DFT results

Crystal & Symmetry & System & Functional & Result \\
\hline
Hf₂Mg₂AsP₃ & No. 6 & at 3 GPa & r²SCAN+D3(BJ) & mean atomic volume 18.3 Å³ per atom \\
InRbO₂ & No. 160 & - & DFT-PBEsol & formation energy from the elements -1.58 eV per atom \\